formula  symmetry  functional  remark  bulk modulus B [GPa]
Rb<sub>2</sub>InBiIBr<sub>5</sub>  P1, no. 1  GGA-PBEsol  -  14
RbTlSn<sub>2</sub>Cl<sub>6</sub>  R3, no. 146  r²SCAN  doubtful: it relaxed to a cell whose proportions differ from the given one's by over 8%  9